| Formula | Symmetry | Case | Theory | Remark | Result |
|---|---|---|---|---|---|
| NiAg$_2$ | Fmmm | - | PBEsol | - | volume 14.5 Å^3/atom |
| rutile hafnium(IV) oxide | P4$_2$/mnm | (001) surface, 8.0 Å slab | PET-OMat-S (machine-learned potential) | - | surface energy 1.97 J m-2 |
| NaGe$_3$P$_3$ | Pmc2$_1$ | neutral germanium vacancy (V$_{Ge}$) (next to 1 Ge and 2 P), 28-atom simulation cell, with respect to the elemental phases | PET-OMat-S (machine-learned potential) | doubtful: the cell, or its vacuum, may be too small for this result | defect formation energy 0.93 eV |
| rutile vanadium(IV) oxide | P4$_2$/mnm | (001) surface, 5.6 Å slab | PBEsol | - | surface energy 1.25 J m-2 |